Computed values

Task: estimate the r2SCAN+rVV10 result for Ac4N2Te2Se in C2/m.
Answer: dNN(Ac–N) 2.32 Å, dNN(Ac–Se) 3.11 Å and dNN(Ac–Te) 3.47 Å

Task: estimate the r2SCAN meta-GGA result for Hf2PdZn3 in P6/mmm.
Answer: computed Eg^SOC 0.00 eV